DFT results

When the indium–sodium complex (InZn–NaZn) in zinc oxide (ZnO) (charge 0, Cs symmetry) is calculated with PBEsol at r2SCAN's lattice, the mean separation of the defect's sodium atom from 4 neighbouring oxygen atoms is 2.182 Å.